With DFT-PBEsol, we obtain for KRbSeS in P3m1 an elastic Debye temperature of 184.9 K. Calculations on NiAg in R-3m with PBEsol+DMFT yield a largest lasting moment of a d shell in the paramagnet of 0.414 μB, a largest instantaneous moment of a d shell of 1.032 μB and a mass enhancement of the quasiparticles of 2.926. Calculations on seleninyl fluoride in P1 with MACE-MPA-0+D3(BJ) (machine-learned potential) yield a lowest optical phonon at the zone centre (negative if imaginary) of 87.65 cm⁻¹. With DFT (LDA), we obtain for CaSrTe₂ in R-3m a calculated smallest direct gap of 2.452 eV. Calculations on rhombohedral potassium niobate with GW (G0W0 from HSE06) yield a calculated band gap of 4.14 eV. With DFT-PBEsol, we obtain for Hf₂MgC in P6₃/mmc a density of states within about 0.2 eV of the Fermi level of 0.654 states/eV per atom, a shear modulus (Hill average) of 39.21 GPa, a Young's modulus (Hill average) of 104.3 GPa, an elastic constant C11 of 230.1 GPa, an elastic constant C12 of 78.58 GPa and an elastic constant C13 of 35.08 GPa. With WC, we obtain for Ge₃Sn in P-6m2 (remark: doubtful: it includes the strain energy of another functional's geometry) an energy of formation of 0.05 eV/atom. Calculations on TiMoGe2Si2 in C2 with MACE-MPA-0 (machine-learned potential) yield a shear modulus (Hill average) of 107.2 GPa, a Young's modulus (Hill average) of 262.4 GPa, a Poisson's ratio (Hill average) of 0.223, a longitudinal speed of sound in a polycrystal of 6.807 km/s, a transverse speed of sound in a polycrystal of 4.064 km/s and an elastic Debye temperature of 546.5 K.